Simulation summary

Formula & System & Functional & Remark & Free-surface segregation energy, ΔE$_{seg}$^FS, relative to substitutional solute in bulk Rh, for the lowest-energy site on either fracture surface (negative = segregation favored) [eV] \\
\hline
F solute atom at the Σ3 (111) symmetric tilt grain boundary about [1$\bar{1}$0] in fcc Rh & one solute atom per 0.75 nm² & r²SCAN & not checked against measurements; the host has moments that may be an artifact & -3.72 \\